First-principles data

formula & theory & remark & result \\
\hline
a-Al$_{0.43}$Si$_{0.34}$Y$_{0.23}$O$_{1.67}$ & r²SCAN+rVV10 & a learned potential made the glass & harmonic heat capacity (100 K) 0.226 J/(g K); harmonic heat capacity (150 K) 0.361 J/(g K); harmonic heat capacity (200 K) 0.474 J/(g K); harmonic heat capacity (250 K) 0.566 J/(g K); harmonic heat capacity (300 K) 0.639 J/(g K); harmonic heat capacity (400 K) 0.743 J/(g K) \\
amorphous B37N32H31 at 2.405 g/cm³ & r²SCAN+rVV10 & a learned potential made the glass; the glass is under strong stress & harmonic heat capacity (100 K) 0.151 J/(g K); harmonic heat capacity (150 K) 0.332 J/(g K); harmonic heat capacity (200 K) 0.536 J/(g K); harmonic heat capacity (250 K) 0.747 J/(g K); harmonic heat capacity (300 K) 0.952 J/(g K); harmonic heat capacity (400 K) 1.31 J/(g K) \\
a-Si$_{0.53}$Al$_{0.47}$O$_{1.77}$ & r²SCAN+rVV10 & a learned potential made the glass & harmonic heat capacity (500 K) 0.990 J/(g K); harmonic heat capacity (600 K) 1.05 J/(g K) \\
a-S$_{0.4}$Te$_{0.37}$Ge$_{0.13}$P$_{0.1}$ & r²SCAN+rVV10 & a learned potential made the glass; the alloy has partly unmixed & harmonic heat capacity (500 K) 0.332 J/(g K); harmonic heat capacity (600 K) 0.335 J/(g K) \\
42TiO2·33.1ZrO2·10.5Nb2O5·14.4SiO2 glass & r²SCAN+rVV10 & a learned potential made the glass & harmonic heat capacity (100 K) 0.206 J/(g K); harmonic heat capacity (150 K) 0.327 J/(g K); harmonic heat capacity (200 K) 0.423 J/(g K); harmonic heat capacity (250 K) 0.496 J/(g K); harmonic heat capacity (300 K) 0.551 J/(g K); harmonic heat capacity (400 K) 0.625 J/(g K) \\
a-Te$_{0.56}$Ge$_{0.33}$In$_{0.11}$ & r²SCAN+rVV10 & a learned potential made the glass & harmonic heat capacity (100 K) 0.185 J/(g K); harmonic heat capacity (150 K) 0.207 J/(g K); harmonic heat capacity (200 K) 0.217 J/(g K); harmonic heat capacity (250 K) 0.222 J/(g K); harmonic heat capacity (300 K) 0.224 J/(g K); harmonic heat capacity (400 K) 0.227 J/(g K) \\
a-Zn$_{0.58}$Ga$_{0.22}$W$_{0.2}$O$_{1.51}$ & r²SCAN+rVV10 & a learned potential made the glass & harmonic heat capacity (500 K) 0.488 J/(g K); harmonic heat capacity (600 K) 0.504 J/(g K) \\
a-Ta$_{0.38}$Ga$_{0.26}$Ti$_{0.22}$Si$_{0.14}$O$_{2.06}$ & r²SCAN+rVV10 & a learned potential made the glass & harmonic heat capacity (100 K) 0.166 J/(g K); harmonic heat capacity (150 K) 0.249 J/(g K); harmonic heat capacity (200 K) 0.315 J/(g K); harmonic heat capacity (250 K) 0.365 J/(g K); harmonic heat capacity (300 K) 0.404 J/(g K); harmonic heat capacity (400 K) 0.457 J/(g K) \\
a-Al$_{0.75}$Y$_{0.25}$O$_{1.5}$ & r²SCAN+rVV10 & a learned potential made the glass & harmonic heat capacity (500 K) 0.799 J/(g K); harmonic heat capacity (600 K) 0.837 J/(g K) \\
a-Ta$_{0.51}$Si$_{0.19}$Al$_{0.15}$Ti$_{0.15}$O$_{2.18}$ & r²SCAN+rVV10 & a learned potential made the glass & harmonic heat capacity (100 K) 0.154 J/(g K); harmonic heat capacity (150 K) 0.233 J/(g K); harmonic heat capacity (200 K) 0.296 J/(g K); harmonic heat capacity (250 K) 0.345 J/(g K); harmonic heat capacity (300 K) 0.384 J/(g K); harmonic heat capacity (400 K) 0.438 J/(g K) \\
amorphous aluminum magnesium oxynitride (Mg/(Al+Mg) = 0.47, N/(N+O) = 0.07) & r²SCAN+rVV10 & a learned potential made the glass & harmonic heat capacity (500 K) 1.05 J/(g K); harmonic heat capacity (600 K) 1.10 J/(g K) \\
amorphous La2O3 & r²SCAN+rVV10 & a learned potential made the glass & harmonic heat capacity (100 K) 0.179 J/(g K); harmonic heat capacity (150 K) 0.246 J/(g K); harmonic heat capacity (200 K) 0.289 J/(g K); harmonic heat capacity (250 K) 0.315 J/(g K); harmonic heat capacity (300 K) 0.333 J/(g K); harmonic heat capacity (400 K) 0.352 J/(g K) \\